Simulation summary

According to GGA-PBE, intermetallic ZrOs$_2$ in I4/mmm, No. 139 has a crystal density of 15.60 g cm⁻³, a formation energy ΔE$_{cp}$ relative to the most competing phases of 569 meV/atom, a crystal binding energy relative to isolated atoms of 7.49 eV per atom and a N(E$_F$) of 1.00 per eV per atom.

According to r²SCAN+rVV10, Cs2SrCdBr6 in P-3m1 has a magnetic moment of 0.00 Bohr magnetons per atom.